monoclinic HfO₂, indium-carbon pair (In_{Hf}–C_{O}) by PBE0 -> pairing energy for C_{O}[+4] + In_{Hf}[−1] → (C_{O}-In_{Hf})[+3] (energy cost of separating the pair) 1.43 eV, pairing energy for C_{O}[+1] + In_{Hf}[−1] → (C_{O}-In_{Hf})[0] (energy cost of separating the pair) 0.72 eV, pairing energy for C_{O}[−2] + In_{Hf}[−1] → (C_{O}-In_{Hf})[−3] (energy cost of separating the pair) -0.19 eV
diamond cubic Si in Fd-3m, Te on Si's site next to interstitial N by DFT-r2SCAN -> pairing energy for Te_{Si}[+1] + Nᵢ[0] → (Te_{Si}-Nᵢ)[+1] (energy cost of separating the pair) 1.55 eV
hafnon (HfO₄Si), oxygen–hafnium divacancy (V_{O}–V_{Hf}) by DFT-r2SCAN (remark: v_Hf–v_O(-4) may not be converged; v_Hf(-4) may not be converged) -> pairing energy for V_{Hf}[−4] + V_{O}[0] → (V_{Hf}-V_{O})[−4] (energy cost of separating the pair) 0.91 eV
wurtzite GaN in P6₃mc, fluorine-cadmium pair (Fᵢ–Cd_{Ga}) by DFT-HSE06 (remark: Cd_Ga–F_i(+1) can rearrange into a lower defect; Cd_Ga–F_i can rearrange into a lower defect; F_i can rearrange into a lower defect) -> pairing energy for Cd_{Ga}[0] + Fᵢ[+1] → (Cd_{Ga}-Fᵢ)[+1] (energy cost of separating the pair) 0.30 eV
α-Al₂O₃, zinc-fluorine pair (Zn_{Al}–F_{O}) by DFT-HSE06 -> pairing energy for Fermi level at the valence band maximum (energy cost of separating the pair) -0.17 eV, pairing energy for Fermi level in the middle of the gap (energy cost of separating the pair) 0.86 eV, pairing energy for Fermi level at the conduction band minimum (energy cost of separating the pair) 0.89 eV, pairing energy for neutral pair from neutral constituents (energy cost of separating the pair) 7.88 eV
monoclinic Ga₂O₃, nitrogen-lithium pair (N_{O}–Li_{Ga}) by DFT-r2SCAN -> pairing energy for Li_{Ga}[+1] + N_{O}[+2] → (Li_{Ga}-N_{O})[+3] (energy cost of separating the pair) 3.71 eV, pairing energy for Li_{Ga}[0] + N_{O}[+2] → (Li_{Ga}-N_{O})[+2] (energy cost of separating the pair) 3.03 eV, pairing energy for Li_{Ga}[0] + N_{O}[+1] → (Li_{Ga}-N_{O})[+1] (energy cost of separating the pair) 2.32 eV, pairing energy for Li_{Ga}[−1] + N_{O}[+1] → (Li_{Ga}-N_{O})[0] (energy cost of separating the pair) 1.55 eV, pairing energy for Li_{Ga}[−2] + N_{O}[0] → (Li_{Ga}-N_{O})[−2] (energy cost of separating the pair) -0.27 eV, pairing energy for Li_{Ga}[−2] + N_{O}[−1] → (Li_{Ga}-N_{O})[−3] (energy cost of separating the pair) -1.54 eV
alpha-quartz SiO2 in P3221, C on Si's site next to F on O's site by DFT-HSE06 (remark: the host may rearrange around F_O(0)) -> pairing energy for neutral pair from neutral constituents (energy cost of separating the pair) 2.47 eV
A-La₂O₃, nitrogen-germanium pair (N_{O}–Ge_{La}) by DFT-HSE06 (remark: Ge_La–N_O(+8) may not be converged; the host may rearrange around N_O(+7); N_O(+7) may not be converged) -> pairing energy for Fermi level at the host's own trapped hole's level (energy cost of separating the pair) 0.44 eV
zinc-blende GaSb, vacancy-beryllium pair (V_{Sb}–Be_{Ga}) by DFT-r2SCAN (remark: v_Sb can rearrange into a lower defect) -> pairing energy for Be_{Ga}[−1] + V_{Sb}[+1] → (Be_{Ga}-V_{Sb})[0] (energy cost of separating the pair) 0.41 eV
HfO₄Zr in Pc, gallium-fluorine pair (Ga_{Hf}–F_{O}), an ordered alloy by DFT-HSE06 (remark: the host may rearrange around Ga_Hf(+1)) -> pairing energy for Fermi level at the host's own trapped hole's level (energy cost of separating the pair) 0.06 eV
4H-CSi, vacancy-silicon pair (V_{C}–Si_{C}) by DFT-HSE06 (remark: Si_C–v_C(-2) can rearrange into a lower defect; Si_C–v_C can rearrange into a lower defect) -> pairing energy for Si_{C}[0] + V_{C}[−2] → (Si_{C}-V_{C})[−2] (energy cost of separating the pair) 1.17 eV
monoclinic ZrO2 in P21/c, Nb on Zr's site next to Y on Zr's site by DFT-r2SCAN -> pairing energy for Nb_{Zr}[+1] + Y_{Zr}[−1] → (Nb_{Zr}-Y_{Zr})[0] (energy cost of separating the pair) 0.28 eV, pairing energy for Nb_{Zr}[0] + Y_{Zr}[−1] → (Nb_{Zr}-Y_{Zr})[−1] (energy cost of separating the pair) 0.08 eV, pairing energy for Nb_{Zr}[−1] + Y_{Zr}[−1] → (Nb_{Zr}-Y_{Zr})[−2] (energy cost of separating the pair) -0.10 eV